{"formula": "Pr3Lu3CrSbTe", "sg": "P-6", "case": "element: Cr, hole: whole", "xc": "r2SCAN, with a whole hole", "remark": "may be 1 to 2 eV off in a magnet with no gap", "first inflection point of the Cr K-edge with a full core hole [eV]": 5992.8, "photon energy of the first Cr K-edge NEXAFS peak (FCH) [eV]": 5993.6, "energy of the strongest Cr K-edge peak (full core hole) [eV]": 6007.6}